First-principles data

[r2SCAN+D3(BJ)] krypton in No. 194, uniaxially strained by +2% along [1-100]: softest optical mode frequency at q = 0 (negative if unstable) = 23.35 cm^-1
[PET-OMat-S (machine-learned potential)] Gd4Fe3CoSi4 in I-42m: softest optical mode frequency at q = 0 (negative if unstable) = 82.29 cm^-1
[MACE-MPA-0+D3(BJ) (machine-learned potential)] C21H12OSe2 in No. 13 (remark: doubtful: it relaxed to a cell whose proportions differ from the given one's by over 8%): softest optical mode frequency at q = 0 (negative if unstable) = 38.61 cm^-1
[rVV10] MgMnSi in P4/nmm: softest optical mode frequency at q = 0 (negative if unstable) = 173.6 cm^-1